{"formula": "RuNiAl2", "sg": "P4/mmm", "case": "-2% biaxial strain in the (001) plane", "xc": "GGA-PBEsol", "density of states within about 0.2 eV of the Fermi level [states/eV per atom]": 0.347, "mean Fermi velocity [10⁵ m/s]": 5.429, "energy relative to the unstrained cell [meV/atom]": 11.27, "mean in-plane stress, positive in tension [GPa]": -7.240}
{"formula": "Ru", "xc": "DFT-LDA", "density of states within about 0.2 eV of the Fermi level [states/eV per atom]": 0.744, "mean Fermi velocity [10⁵ m/s]": 7.189}
{"formula": "AsSb", "sg": "R3m", "case": "+3% [112̄0]/[0001] shear strain", "xc": "r²SCAN", "density of states within about 0.2 eV of the Fermi level [states/eV per atom]": 0.076, "energy relative to the unstrained cell [meV/atom]": 2.483, "shear stress [GPa]": 1.000}
{"formula": "Au2Cu2InSn", "sg": "I4mm", "case": "+1.12% shear strain between [110] and [001]", "xc": "r²SCAN", "density of states within about 0.2 eV of the Fermi level [states/eV per atom]": 0.289, "energy relative to the unstrained cell [meV/atom]": 0.243, "shear stress [GPa]": 0.415}